First-principles data

PBEsol on HSE06 geometries run on alpha-Al2O3, complex formed by a zinc-for-aluminum substitution and a zinc-for-aluminum substitution, charge +1, spin 3/2, about C1 symmetry, nucleus: Zn with 6 O at 1.92 to 2.14 Å, part of the defect, 2.05 Å from the atom with the most spin (remark: the ground state is unsure) finished: quadrupole coupling constant of ⁶⁷Zn = 14.2 MHz, Voronoi atomic spin population ρ = 0.182 electrons
PBEsol on HSE06 geometries run on ZnO, complex formed by an oxygen monovacancy and a sulfur-for-oxygen substitution, charge +1, spin 1/2, about Cs symmetry, nucleus: Zn with 2 O at 1.93 Å and 1 S at 2.24 Å, with the most spin (remark: this charge is never the stable one) finished: quadrupole coupling constant of ⁶⁷Zn = 33.4 MHz, Voronoi atomic spin population ρ = 0.156 electrons